Within hybrid DFT (HSE06), Ni replacing La (Ni$_{La}$) in A-lanthanum oxide (charge q = -1, electron spin 1, symmetry ≈ C_3v) is found to have a net spin on all the La atoms of 0.01 electrons, a net spin on all the Ni atoms of 1.78 electrons and a net spin on all the O atoms of 0.21 electrons.